Relaxed structures from a DFT study of W at the coincidence interface of Rh(111) with two sheets of graphene

They can include metastable forms and reference structures, such as a clean host or a free molecule. Learned potentials proposed many of the starting structures, and made any amorphous part.

A slab (C64Rh91W), relaxed in r2SCAN+rVV10 with the first 45 atoms held:
156
Lattice="9.3746 2.3196 0 -6.6962 6.9589 0 0 0 32.23" pbc="T T F"
C -3.356 3.497 9.67
C 5.347 3.485 9.67
C 4 3.873 9.671
C 6.356 4.457 9.671
C 3.663 5.233 9.67
C 4.673 6.205 9.671
C 5.68 2.144 9.925
C 3.005 2.914 9.928
C 7.684 4.075 9.928
C -2.361 4.456 9.925
C 2.336 5.615 9.925
C 4.34 7.546 9.928
C 4.676 1.186 10.109
C 3.344 1.572 10.128
C 7.012 1.767 10.12
C -0.698 2.72 10.128
C 8.012 2.727 10.109
C 1.674 3.304 10.109
C -1.03 4.066 10.109
C 1.343 4.65 10.12
C -2.7 5.798 10.12
C -4.032 6.185 10.109
C 2.008 6.963 10.109
C 3.008 7.923 10.128
C 2.346 0.584 10.385
C 0.992 0.979 10.434
C 0.657 2.349 10.385
C 9.347 2.323 10.385
C -0.012 5.023 10.369
C -0.347 6.391 10.406
C -1.7 6.785 10.369
C 0.67 7.366 10.369
Rh 0.968 2.531 12.643
Rh 9.034 2.502 12.643
Rh -0.329 4.842 12.638
Rh -4.348 7.182 12.643
Rh -1.699 7.15 12.638
Rh 0.985 7.182 12.638
Rh -1.703 2.513 12.715
Rh 3.668 2.546 12.715
Rh 6.334 2.536 12.712
Rh -3.027 4.827 12.712
Rh 5.01 4.845 12.739
Rh 2.348 4.853 12.712
Rh 3.69 7.157 12.715
W 2.897 8.022 5.052
C 5.285 3.504 6.54
C 4.949 4.855 6.509
C 5.962 5.829 6.54
C 4.281 2.54 6.596
C 2.944 2.926 6.622
C -2.078 3.122 6.59
C 6.62 3.119 6.614
C 7.631 4.092 6.633
C 2.611 4.277 6.608
C -3.733 4.855 6.609
C 3.616 5.226 6.558
C 2.288 0.622 6.728
C 4.615 1.19 6.674
C -0.412 1.402 6.727
C 6.939 1.774 6.708
C 1.944 1.963 6.71
C 0.595 2.352 6.721
C 0.262 3.701 6.693
C -1.076 4.087 6.664
C 1.264 4.666 6.683
C -1.41 5.438 6.695
C -2.746 5.821 6.68
C 0.918 6.006 6.722
C -0.408 6.401 6.743
C 3.28 6.589 6.671
C -3.083 7.185 6.706
C 4.293 7.563 6.691
C -0.745 7.764 6.717
C 9.301 2.358 6.809
C -5.421 6.605 6.781
C 1.932 6.979 6.757
C 1.593 8.342 6.798
Rh 5.012 1.739 14.849
Rh -1.675 4.08 14.849
Rh 0.987 4.059 14.84
Rh -3.033 6.403 14.84
Rh -0.346 6.392 14.84
Rh 2.319 6.397 14.849
Rh 1.006 8.713 14.84
Rh -0.337 1.749 14.86
Rh 2.325 1.746 14.859
Rh 3.661 4.064 14.859
Rh 6.362 4.068 14.858
Rh -5.705 6.401 14.859
Rh 5.008 6.404 14.858
Rh 0.992 0.979 17.024
Rh 3.677 0.979 17.02
Rh -3.028 3.3 17.02
Rh -0.35 3.305 17.02
Rh 2.332 3.3 17.023
Rh 5.011 3.3 17.02
Rh 7.687 3.3 17.023
Rh -4.365 5.617 17.023
Rh -1.687 5.619 17.014
Rh 0.992 5.618 17.014
Rh 3.671 5.617 17.02
Rh -0.347 7.939 17.014
Rh 2.327 7.934 17.02
Rh -1.684 2.524 19.218
Rh 0.991 2.524 19.22
Rh 3.668 2.526 19.218
Rh 6.352 2.523 19.214
Rh 9.031 2.526 19.22
Rh -3.023 4.85 19.213
Rh -0.348 4.845 19.213
Rh 2.328 4.846 19.213
Rh 5.01 4.846 19.211
Rh -4.365 7.168 19.221
Rh -1.686 7.167 19.213
Rh 0.994 7.165 19.213
Rh 3.672 7.169 19.218
Rh -0.347 1.754 21.417
Rh 2.334 1.755 21.417
Rh 5.012 1.754 21.412
Rh -1.685 4.073 21.412
Rh 0.994 4.075 21.412
Rh 3.673 4.074 21.412
Rh 6.35 4.073 21.412
Rh -5.702 6.392 21.417
Rh -3.022 6.392 21.412
Rh -0.345 6.393 21.411
Rh 2.333 6.392 21.412
Rh 5.012 6.392 21.412
Rh 0.993 8.711 21.412
Rh 0.994 0.981 23.584
Rh 3.673 0.98 23.584
Rh -3.024 3.3 23.582
Rh -0.346 3.301 23.584
Rh 2.333 3.301 23.585
Rh 5.011 3.3 23.583
Rh 7.689 3.3 23.585
Rh -4.363 5.62 23.585
Rh -1.684 5.62 23.585
Rh 0.993 5.621 23.585
Rh 3.672 5.62 23.582
Rh -0.346 7.939 23.585
Rh 2.332 7.939 23.584
Rh -1.687 2.528 25.733
Rh 0.993 2.528 25.733
Rh 3.67 2.529 25.733
Rh 6.348 2.528 25.733
Rh 9.028 2.529 25.733
Rh -3.025 4.847 25.733
Rh -0.347 4.847 25.734
Rh 2.332 4.849 25.733
Rh 5.01 4.848 25.732
Rh -4.365 7.167 25.733
Rh -1.687 7.168 25.734
Rh 0.993 7.168 25.734
Rh 3.672 7.167 25.733

A slab (C64Rh91), relaxed in r2SCAN+rVV10 with the first 45 atoms held:
155
Lattice="9.3746 2.3196 0 -6.6962 6.9589 0 0 0 32.23" pbc="T T F"
C -3.356 3.497 9.67
C 5.347 3.485 9.67
C 4 3.873 9.671
C 6.356 4.457 9.671
C 3.663 5.233 9.67
C 4.673 6.205 9.671
C 5.68 2.144 9.925
C 3.005 2.914 9.928
C 7.684 4.075 9.928
C -2.361 4.456 9.925
C 2.336 5.615 9.925
C 4.34 7.546 9.928
C 4.676 1.186 10.109
C 3.344 1.572 10.128
C 7.012 1.767 10.12
C -0.698 2.72 10.128
C 8.012 2.727 10.109
C 1.674 3.304 10.109
C -1.03 4.066 10.109
C 1.343 4.65 10.12
C -2.7 5.798 10.12
C -4.032 6.185 10.109
C 2.008 6.963 10.109
C 3.008 7.923 10.128
C 2.346 0.584 10.385
C 0.992 0.979 10.434
C 0.657 2.349 10.385
C 9.347 2.323 10.385
C -0.012 5.023 10.369
C -0.347 6.391 10.406
C -1.7 6.785 10.369
C 0.67 7.366 10.369
Rh 0.968 2.531 12.643
Rh 9.034 2.502 12.643
Rh -0.329 4.842 12.638
Rh -4.348 7.182 12.643
Rh -1.699 7.15 12.638
Rh 0.985 7.182 12.638
Rh -1.703 2.513 12.715
Rh 3.668 2.546 12.715
Rh 6.334 2.536 12.712
Rh -3.027 4.827 12.712
Rh 5.01 4.845 12.739
Rh 2.348 4.853 12.712
Rh 3.69 7.157 12.715
C 4.053 3.984 6.529
C 6.398 4.564 6.537
C 5.059 4.951 6.504
C 4.724 6.305 6.542
C 5.728 2.245 6.597
C 4.389 2.631 6.578
C -1.973 3.211 6.596
C 6.733 3.211 6.582
C 2.714 4.371 6.582
C -2.308 4.564 6.619
C -3.647 4.951 6.6
C 2.38 5.725 6.605
C 3.384 6.691 6.591
C 1.041 1.085 6.711
C -0.299 1.472 6.684
C 3.385 1.666 6.652
C 2.046 2.052 6.679
C -0.634 2.825 6.663
C 8.071 2.825 6.655
C 1.711 3.405 6.654
C 0.371 3.791 6.679
C 0.036 5.144 6.685
C -1.304 5.53 6.68
C 1.041 6.111 6.67
C -3.981 6.304 6.666
C -5.32 6.69 6.688
C -1.638 6.885 6.683
C -2.977 7.271 6.679
C 0.706 7.464 6.677
C -0.633 7.851 6.665
C 3.05 8.043 6.661
C 1.71 8.431 6.674
Rh 5.012 1.739 14.85
Rh -1.675 4.08 14.85
Rh 0.987 4.06 14.84
Rh -3.033 6.403 14.84
Rh -0.346 6.392 14.841
Rh 2.319 6.397 14.85
Rh 1.006 8.713 14.84
Rh -0.337 1.749 14.86
Rh 2.325 1.747 14.86
Rh 3.661 4.064 14.859
Rh 6.361 4.068 14.859
Rh -5.705 6.401 14.86
Rh 5.008 6.404 14.859
Rh 0.992 0.98 17.024
Rh 3.676 0.979 17.02
Rh -3.028 3.3 17.02
Rh -0.35 3.305 17.02
Rh 2.332 3.3 17.024
Rh 5.011 3.301 17.021
Rh 7.687 3.3 17.023
Rh -4.365 5.618 17.023
Rh -1.687 5.619 17.014
Rh 0.992 5.618 17.014
Rh 3.671 5.617 17.02
Rh -0.347 7.939 17.014
Rh 2.327 7.934 17.02
Rh -1.684 2.524 19.218
Rh 0.991 2.525 19.221
Rh 3.668 2.526 19.218
Rh 6.352 2.523 19.214
Rh 9.031 2.527 19.221
Rh -0.348 4.845 19.213
Rh 2.328 4.846 19.214
Rh 5.01 4.846 19.211
Rh -3.023 4.85 19.214
Rh -4.365 7.168 19.221
Rh -1.686 7.167 19.213
Rh 0.994 7.165 19.213
Rh 3.673 7.169 19.218
Rh -0.347 1.754 21.417
Rh 2.334 1.755 21.417
Rh 5.012 1.754 21.412
Rh -1.685 4.073 21.412
Rh 0.994 4.075 21.413
Rh 3.673 4.074 21.412
Rh 6.35 4.073 21.412
Rh -5.702 6.392 21.417
Rh -3.022 6.392 21.413
Rh -0.345 6.393 21.411
Rh 2.333 6.393 21.413
Rh 5.012 6.392 21.412
Rh 0.993 8.712 21.413
Rh 0.994 0.981 23.585
Rh 3.673 0.981 23.585
Rh -3.024 3.3 23.583
Rh -0.346 3.302 23.585
Rh 2.333 3.301 23.585
Rh 5.011 3.3 23.583
Rh 7.689 3.3 23.585
Rh -4.362 5.62 23.585
Rh -1.684 5.62 23.586
Rh 0.993 5.621 23.586
Rh 3.672 5.621 23.583
Rh -0.346 7.939 23.586
Rh 2.332 7.939 23.585
Rh -1.686 2.528 25.734
Rh 0.993 2.529 25.733
Rh 3.671 2.529 25.734
Rh 6.349 2.529 25.733
Rh 9.028 2.529 25.733
Rh -3.025 4.848 25.733
Rh -0.347 4.848 25.734
Rh 2.332 4.849 25.733
Rh 5.01 4.848 25.733
Rh -4.365 7.168 25.733
Rh -1.687 7.168 25.734
Rh 0.993 7.168 25.734
Rh 3.672 7.168 25.734

A slab (C64Rh91W, net moment 7.1 μB), relaxed in r2SCAN+rVV10 with the first 45 atoms held:
156
Lattice="9.3746 2.3196 0 -6.6962 6.9589 0 0 0 32.23" pbc="T T F"
C -3.356 3.497 9.67
C 5.347 3.485 9.67
C 4 3.873 9.671
C 6.356 4.457 9.671
C 3.663 5.233 9.67
C 4.673 6.205 9.671
C 5.68 2.144 9.925
C 3.005 2.914 9.928
C 7.684 4.075 9.928
C -2.361 4.456 9.925
C 2.336 5.615 9.925
C 4.34 7.546 9.928
C 4.676 1.186 10.109
C 3.344 1.572 10.128
C 7.012 1.767 10.12
C -0.698 2.72 10.128
C 8.012 2.727 10.109
C 1.674 3.304 10.109
C -1.03 4.066 10.109
C 1.343 4.65 10.12
C -2.7 5.798 10.12
C -4.032 6.185 10.109
C 2.008 6.963 10.109
C 3.008 7.923 10.128
C 2.346 0.584 10.385
C 0.992 0.979 10.434
C 0.657 2.349 10.385
C 9.347 2.323 10.385
C -0.012 5.023 10.369
C -0.347 6.391 10.406
C -1.7 6.785 10.369
C 0.67 7.366 10.369
Rh 0.968 2.531 12.643
Rh 9.034 2.502 12.643
Rh -0.329 4.842 12.638
Rh -4.348 7.182 12.643
Rh -1.699 7.15 12.638
Rh 0.985 7.182 12.638
Rh -1.703 2.513 12.715
Rh 3.668 2.546 12.715
Rh 6.334 2.536 12.712
Rh -3.027 4.827 12.712
Rh 5.01 4.845 12.739
Rh 2.348 4.853 12.712
Rh 3.69 7.157 12.715
W 0.301 6.214 4.284
C -3.359 3.5 6.55
C 5.346 3.499 6.548
C 5.011 4.853 6.513
C 3.674 5.239 6.53
C -1.684 1.759 6.64
C 4.341 2.535 6.599
C 3.003 2.918 6.621
C -2.021 3.111 6.61
C 6.685 3.115 6.609
C 2.67 4.27 6.581
C 1.333 4.649 6.627
C -3.695 4.851 6.602
C -5.032 5.241 6.624
C 0.999 6.011 6.591
C -0.353 6.401 6.628
C 3.341 6.593 6.583
C 2.007 6.985 6.628
C -0.01 0.021 6.717
C 2.333 0.6 6.709
C 4.673 1.183 6.657
C -0.347 1.374 6.713
C 7.02 1.766 6.661
C 2 1.953 6.699
C 0.659 2.338 6.715
C 0.324 3.688 6.683
C -1.018 4.074 6.661
C -1.359 5.426 6.655
C -2.694 5.818 6.659
C -5.367 6.591 6.701
C -3.026 7.173 6.684
C -0.685 7.762 6.654
C 1.666 8.336 6.685
Rh 5.012 1.739 14.85
Rh -1.675 4.08 14.85
Rh 0.987 4.06 14.84
Rh -3.033 6.402 14.84
Rh -0.346 6.392 14.841
Rh 2.319 6.397 14.85
Rh 1.006 8.713 14.84
Rh -0.337 1.749 14.86
Rh 2.325 1.746 14.86
Rh 3.661 4.064 14.859
Rh 6.362 4.068 14.859
Rh -5.705 6.401 14.86
Rh 5.008 6.404 14.859
Rh 0.992 0.98 17.025
Rh 3.677 0.979 17.02
Rh -3.028 3.3 17.02
Rh -0.35 3.305 17.02
Rh 2.332 3.3 17.023
Rh 5.011 3.301 17.021
Rh 7.687 3.3 17.023
Rh -4.365 5.618 17.023
Rh -1.687 5.619 17.014
Rh 0.992 5.618 17.014
Rh 3.671 5.617 17.02
Rh -0.347 7.939 17.014
Rh 2.327 7.934 17.02
Rh -1.684 2.524 19.218
Rh 0.991 2.525 19.221
Rh 3.668 2.526 19.218
Rh 6.352 2.523 19.214
Rh 9.031 2.527 19.221
Rh -0.348 4.845 19.213
Rh 2.328 4.846 19.214
Rh 5.01 4.846 19.211
Rh -3.023 4.85 19.214
Rh -4.365 7.168 19.221
Rh -1.686 7.167 19.213
Rh 0.994 7.165 19.213
Rh 3.672 7.169 19.218
Rh -0.347 1.754 21.417
Rh 2.334 1.755 21.417
Rh 5.012 1.754 21.412
Rh -1.685 4.073 21.412
Rh 0.994 4.075 21.413
Rh 3.673 4.074 21.412
Rh 6.35 4.073 21.412
Rh -5.702 6.392 21.417
Rh -3.022 6.392 21.413
Rh -0.346 6.393 21.411
Rh 2.333 6.393 21.412
Rh 5.012 6.392 21.412
Rh 0.993 8.712 21.413
Rh 0.994 0.981 23.585
Rh 3.673 0.981 23.584
Rh -3.024 3.3 23.583
Rh -0.346 3.302 23.585
Rh 2.333 3.301 23.585
Rh 5.011 3.3 23.583
Rh 7.689 3.3 23.585
Rh -4.363 5.62 23.585
Rh -1.684 5.62 23.585
Rh 0.993 5.621 23.586
Rh 3.672 5.621 23.583
Rh -0.346 7.939 23.585
Rh 2.332 7.939 23.584
Rh -1.686 2.528 25.734
Rh 0.993 2.529 25.733
Rh 3.671 2.529 25.734
Rh 6.349 2.529 25.733
Rh 9.028 2.529 25.733
Rh -3.025 4.847 25.733
Rh -0.347 4.848 25.734
Rh 2.332 4.849 25.733
Rh 5.01 4.848 25.733
Rh -4.365 7.168 25.733
Rh -1.687 7.168 25.734
Rh 0.993 7.168 25.734
Rh 3.672 7.168 25.734
